Computed values

Compound & System & Functional & Remark & ¹¹⁵In quadrupolar coupling constant C_Q [MHz] & Electric-field-gradient (EFG) asymmetry η \\
\hline
amorphous InGaZnO4 of low density (4.75 g/cm³) & In atom (with a share of the trapped electrons; neighbours O at 2.20, 2.22 and 2.22 Å; nearest metal In at 3.24 Å; 2.84 Å from the defect) at interstitial H (charge -1; as a hydroxyl; nearest metals Zn at 2.6 Å, In at 2.8 Å, In at 2.8 Å, Zn at 2.9 Å and Zn at 3.1 Å) & LAK on r²SCAN geometries & such values missed their lab check, which had only other elements; a learned potential made the glass; it may ionize in a larger cell; metals trap two of the electrons, and in HSE06 such forms are almost never as stable as charge +1 & 154 & 0.71 \\
amorphous 2:1:1 indium-gallium-zinc oxide & In atom (bonded to 6 O at 2.10 to 2.31 Å), pristine structure from quench run 6 & DFT (r2SCAN) & such values missed their lab check, which had only other elements; a learned potential made the glass & 138 & 0.51 \\